DFT results

Formula	Symmetry	Case	Theory	Result
MoNbW8	P-1	-4.5% (001) biaxial strain	HSE06	density of states within about 0.2 eV of the Fermi level 0.346 states/eV per atom; energy relative to the unstrained cell 118.4 meV/atom; mean in-plane stress, positive in tension -28.09 GPa
Rh3Ca2As	R-3m	+1% (0001) biaxial strain	r2SCAN	lattice constant a 5.579 Å; lattice constant c 11.83 Å; density 7.247 g/cm³; mean distance to the nearest neighbour 2.668 Å; shortest distance from Rh to its first shell of neighbours 2.546 Å; longest distance from Rh to its first shell of neighbours 3.174 Å
PdCuIn2	P-3m1	-	LDA	density of states within about 0.4 eV of the Fermi level 0.406 states/eV per atom
MnCd3Se4	P-42m	-	AM05	calculated band gap 0.72 eV